According to DFT-PBEsol, KGeSb (R3m) (remark: doubtful) has an electron effective mass m* of 0.07 m_0.

According to DFT-PBEsol, InAl₂NP₂ (I4̄m2) has an electron effective mass m* of 0.08 m_0.

According to DFT-r2SCAN, YSc2AlN4 (R-3m) has an electron effective mass m* of 0.29 m_0.

According to DFT-PBEsol, Li₂TlAsCl₆ (R3̄) has an electron effective mass m* of 0.72 m_0.

According to DFT-r2SCAN, SrZnAsH (P3m1) (remark: doubtful: two programs disagree under PBEsol) has an electron effective mass m* of 0.16 m_0.

According to WC, KTlI₂ (R3m) has an electron effective mass m* of 0.35 m_0.

According to DFT-PBEsol, Li2ZnCdIn2Se6 (P1) has an electron effective mass m* of 0.14 m_0.

According to r2SCAN+D3(BJ), Mg₂ZnI₆ (C2/m) has an electron effective mass m* of 0.86 m_0.

At the HSE03 level, MgAgAlTe₃ (Cm) shows an electron effective mass m* of 0.18 m_0.

At the DFT-r2SCAN level, Mg₃BeS₂Se₂ (R3m) shows an electron effective mass m* of 0.27 m_0.

According to DFT-PBEsol, BaCaSnF₈ (Cm) has an electron effective mass m* of 0.78 m_0.

According to DFT-r2SCAN, SnGeS4 (Pc) has an electron effective mass m* of 0.42 m_0.